DFT results

Q: What does SevenNet-0+D3(BJ) (machine-learned potential) give for ordered Hf0.5Ti0.5B2 in I-4m2, no. 119?
A: The C44 is 127.4 GPa, the Hill-averaged Poisson ratio is 0.282, the aggregate compressional wave velocity VP is 7.383 km s⁻¹, the isotropic aggregate VS is 4.068 km s⁻¹ and the Debye temperature derived from elastic moduli is 650.1 K.

Q: What does PET-MAD-S 1.6 (machine-learned potential) give for Mg3La4Ge in P4/mmm?
A: The C44 is 20.80 GPa, the Hill-averaged Poisson ratio is 0.301, the aggregate compressional wave velocity VP is 3.711 km s⁻¹, the isotropic aggregate VS is 1.980 km s⁻¹ and the Debye temperature derived from elastic moduli is 211.3 K.